Calculated properties

crystal & symmetry & case & theory & remark & electron effective mass [m_e] \\
\hline
Ga$_{4}$AlP$_{3}$As$_{2}$ & #8 & - & DFT (PBEsol) & doubtful & 0.26 \\
WSSe & - & freestanding sheet, uniaxially strained by +4% along a shortest lattice vector, transverse dimensions unchanged & GFN1-xTB (tight binding) & - & 0.40 \\